Computed values

RPBE on rescaled rev-vdW-DF2 geometries gives I in place of one Al atom in the top plane of the Al-terminated RuAl(100) surface (remark: the same calculation in rev-vdW-DF2 missed its lab check on pure metals; metastable, as the impurity lies lower away from the site) a substitutional formation energy E_f (μ_I from gaseous HI minus 1/2 H2, μ_Al from bulk solid Al) of 1.57 eV and a segregation energy E_seg with respect to the same type of site at a depth of 5.8 Å (negative if this site is favoured) of -2.15 eV.

r2SCAN-D4//ωB97X-D3(BJ) predicts that the reactant complex for gas-phase oxidative addition of SiH2Cl2 to RhCl(PF3)2 to give Rh(SiH2Cl)Cl2(PF3)2 (total electron spin 0) (remark: not checked against measurements) has a ΔH_298 with respect to the isolated reactants of -69.4 kJ/mol.

r²SCAN gives interstitial tungsten atom at a 90° Shockley partial dislocation in silicon (Si) (space group Fd-3m, #227) (Burgers vector 1/6⟨112⟩, line along ⟨110⟩, glide plane (111), core structure: glide set, with the double-period reconstruction, one defect per 15.4 Å of line) a shortest bond length of W at the dislocation core in the 0 charge state of 2.46 Å, a Löwdin charge on W at the dislocation core in charge state 0 of 0.14 e, a distance r from the core center, most stable site, charge state 0 of 1.8 Å and an excess Voronoi cell volume in the defect-free core at its preferred segregation site (charge state 0) of 3.1 %.

PBEsol ΔSCF on r2SCAN+rVV10 geometries predicts that a Hf atom (bonded to 10 C and 2 Cl, and to O of the surface) of intact adsorbed HfCp2Cl2 on Ru(0001), with a quarter layer of O in hcp hollows (2×2) (coverage 0.99 per nm²) (remark: its lab check passed, but had no case like this; its calibration, in a metal, may not carry over; less sure for a transition metal in a compound) has a Hf 4f7/2 core-level binding energy relative to EF (calibrated against one experimental peak) of 16.19 eV.

r²SCAN gives Pt on the Ta site in B-tantala (space group C2/c, #15) a shortest Pt–O bond length, q = 0 of 1.90 Å, a Pt off-site displacement, q = 0 of 0.17 Å, a shortest Pt–O bond length, q = -1 of 1.96 Å, a Pt off-site displacement, q = -1 of 0.18 Å, a shortest Pt–O bond length, q = -2 of 1.97 Å and a Pt off-site displacement, q = -2 of 0.16 Å.

PBEsol on HSE06 geometries predicts that the Ge–vacancy complex (Ge_Si–Vac_O) in low quartz (silica) (charge +1, spin 1/2, about C1 symmetry, nucleus: Si with 4 O at 1.61 to 1.62 Å, 3.11 Å from the atom with the most spin) (remark: this charge is never the stable one; the isotropic part lacks core polarization) has an isotropic part of the ²⁹Si hyperfine tensor of -32.4 MHz and a ²⁹Si anisotropic HFCC A_aniso (A∥ = A_iso + 2A_aniso) of -2.41 MHz.

PBEsol predicts that B-steps, running along a close-packed direction with triangular microfacets, on the (111) surface of nickel disilicide (NiSi2) (fluorite structure, unreconstructed, terrace ending in a whole Si-Ni-Si layer, one layer high, from the vicinal (221) surface with terraces 11.0 Å wide, second lowest-energy edge termination in PBEsol at midway chemical potentials, whose least coordinated atom is Ni with 4 neighbours, with 1 fewer Si atom per period than the crystal and its terraces would have, for the Si atom with 7 neighbours within 2.80 Å) has a displacement u⊥ from the bulk lattice site (normal to the vicinal plane, positive outwards) of 0.06 Å and an average bond length change relative to bulk of -0.3 %.

optB86b-vdW gives an antiparallel SnS2/ZrS2 heterobilayer with AbC BaC stacking (SnS2 on top) (stacking sequence read from the bottom up, capital letters denote anions, lattice-matched by strain) (remark: not checked against measurements; sensitive to the choice of valence shells) an E − E(AbC AcB) of 13.60 meV per unit cell and a perpendicular distance between facing atomic planes of neighbouring layers of 3.021 Å.

LAK + Boltzmann transport with a constant mean free path gives MoAl5 (space group P6322, #182) (crystal structure from r2SCAN) (remark: not checked against measurements) a three-axis average of the transverse orbital MR at a field-mean free path product of 100 T nm of 0.67 %, a three-axis average of the transverse orbital MR at a field-mean free path product of 1000 T nm of 21 %, a longitudinal orbital magnetoresistance Δρ/ρ at Bℓ = 100 T nm, averaged over three axes of 0.17 % and a longitudinal orbital magnetoresistance Δρ/ρ at Bℓ = 1000 T nm, averaged over three axes of 6.4 %.

LDA gives a 5-layer stack of WS2 in AbA CaC AbA BcB CaC stacking (stacking sequence read from the bottom up, capital letters denote anions) (remark: not checked against measurements) a mean on-site electrostatic potential of layer 2 with respect to that of layer 1 (layers labeled from the bottom) of 90.4 mV, a mean on-site electrostatic potential of layer 3 with respect to that of layer 2 (layers labeled from the bottom) of -78.0 mV, a mean on-site electrostatic potential of layer 4 with respect to that of layer 3 (layers labeled from the bottom) of -78.4 mV and a mean on-site electrostatic potential of layer 5 with respect to that of layer 4 (layers labeled from the bottom) of -91.0 mV.

HSE06 on r2SCAN geometries predicts that an O atom (bonded to 1 Ga and 3 Zn; 3.93 Å from the defect) at interstitial H (charge +1; as a hydroxyl; nearest metals Ga at 2.3 Å, Zn at 2.5 Å, Zn at 2.7 Å, In at 2.8 Å and In at 3.5 Å) in a-InGaZnO4 (cooling rate 270 K/ps) (remark: such values missed their lab check; a learned potential made the glass; includes a lasting rearrangement of the glass) has a ¹⁷O quadrupolar coupling constant C_Q of -2.89 MHz.

harmonic transition-state theory on r2SCAN+rVV10//rev-vdW-DF2 gives SiClOCH(CH2N(CH3)2)(CH3)* + Cl* formation from SiCl2OCH(CH2N(CH3)2)(CH3)* on (100)-oriented, nickel-terminated δ-Ni2Si (axes chosen so that b < a < c) (remark: the same calculation in rev-vdW-DF2 missed its lab check on barriers) a log10(k1/s⁻¹), forward step, T = 200 °C of 9.8, a log10(k1/s⁻¹), forward step, T = 300 °C of 10.3, a log10(k1/s⁻¹), forward step, T = 400 °C of 10.6 and a log10(k_rev/s⁻¹) at 300 °C, per site at unit coverages of 8.9.